AuInPd2 (P4/mmm)
functional: HSE06 hybrid DFT
elastic stiffness c33: 154.3 GPa
elastic stiffness c44: 68.10 GPa
polycrystalline Poisson's ratio ν (Hill average): 0.409

lanthanum rhodium nickel boride LaRh$_{2}$NiB (P4/mmm)
functional: DFT (PBEsol)
elastic stiffness c33: 281.7 GPa
elastic stiffness c44: 41.38 GPa
unscreened plasma energy averaged over polarisation directions: 2.842 eV
intraband plasma frequency ω$_{p}$ (E ∥ ab): 3.107 eV
Drude plasma energy ħω_p along the c axis: 2.218 eV
product of resistivity and electron mean free path, averaged over directions: 38.83 10⁻¹⁶ Ω m²

Y-Ag compound YAg (P6$_{3}$/mmc)
functional: DFT (PBEsol)
elastic stiffness c33: 76.18 GPa
elastic stiffness c44: 32.53 GPa
polycrystalline Poisson's ratio ν (Hill average): 0.437

Hf4AuGa (I422)
functional: DFT (PBEsol)
elastic stiffness c33: 168.1 GPa
elastic stiffness c44: 49.54 GPa
unscreened plasma energy averaged over polarisation directions: 3.263 eV
intraband plasma frequency ω$_{p}$ (E ∥ ab): 2.500 eV
Drude plasma energy ħω_p along the c axis: 4.410 eV
product of resistivity and electron mean free path, averaged over directions: 12.15 10⁻¹⁶ Ω m²

Ag2InGaO4 (P-3m1)
functional: DFT (PBEsol)
elastic stiffness c33: 379.7 GPa
elastic stiffness c44: 12.48 GPa
polycrystalline Poisson's ratio ν (Hill average): 0.379

Pt-Cu compound Pt$_{4}$Cu (I4/mmm)
functional: DFT (PBEsol)
elastic stiffness c33: 306.1 GPa
elastic stiffness c44: 84.15 GPa
polycrystalline Poisson's ratio ν (Hill average): 0.381
polycrystalline P-wave velocity: 4.242 km s⁻¹
speed of sound (shear waves, polycrystal): 1.863 km s⁻¹
elastic Debye temperature θ$_{D}$: 257.8 K

lanthanum zirconium nitride LaZr$_{2}$N$_{3}$ (I4/mmm)
functional: DFT (PBEsol)
elastic stiffness c33: 407.0 GPa
elastic stiffness c44: 104.5 GPa
unscreened plasma energy averaged over polarisation directions: 5.473 eV
intraband plasma frequency ω$_{p}$ (E ∥ ab): 5.540 eV
Drude plasma energy ħω_p along the c axis: 5.335 eV
product of resistivity and electron mean free path, averaged over directions: 12.65 10⁻¹⁶ Ω m²

HfTaNbC3 (P4mm)
functional: DFT (PBEsol)
elastic stiffness c33: 675.1 GPa
elastic stiffness c44: 178.7 GPa
polycrystalline Poisson's ratio ν (Hill average): 0.215
polycrystalline P-wave velocity: 7.020 km s⁻¹
speed of sound (shear waves, polycrystal): 4.230 km s⁻¹
elastic Debye temperature θ$_{D}$: 619.5 K